DFT results

Q: What does PBEsol ΔSCF on HSE06 geometries give for a Si atom (bonded to 4 Si at 2.34 to 2.39 Å; 2.3 Å from the defect's centre; 1.5 Å into the Si from the interface) at an O vacancy with added H (charge +1; 1.3 Å into the Si from the interface) in a stack of SiO2-covered Si(001) (model #2) (remark: atoms' shifts narrowly missed their lab check; one small model of the interface; the frozen core made Si's shifts 12% too large in test molecules)?
A: The ΔBE(Si 2p) vs. the interior mean of defect-free Si is 0.34 eV, the Si 2p binding energy shift due to initial-state effects, relative to the line averaged over the silicon interior before the defect is introduced is 0.31 eV and the contribution of final-state effects to ΔE_B(Si 2p), measured from the mean E_B inside the Si without the defect is 0.03 eV.